Simulation summary

At the r²SCAN+rVV10 level, an As dangling bond backed by two Ga and one As, near the Al2O3/As-terminated GaAs(001) interface (1.2 Å into the GaAs from interface 1, the upper As-terminated (001) face of GaAs against Al2O3, total charge 0, reaction: As• + HF → As-F + H) (remark: one path at one site in one model; the released atom ends up bonded, not free; an end point may not be fully relaxed; the path dips below its start; not checked against measurements) shows an energy of reaction (final minus initial state) of 1.04 eV.